Simulation summary

formula & system & functional & remark & Rh Bader charge (ground state) [e] & final-state Bader charge of Rh, including the core-hole charge [e] \\
\hline
clean Rh(111) & surface Rh atom (bonded to 9 Rh, and to Sn of the adsorbate; level with the adsorbate-free surface's top heavy atom) beside reacted Sn(NMe2)4 (split into C6H18N3Sn (on Rh) and C2H6N (on Rh)), coverage 1.01 per nm² & r²SCAN on r²SCAN+rVV10 geometries & other products may be lower & -0.24 & -0.32 \\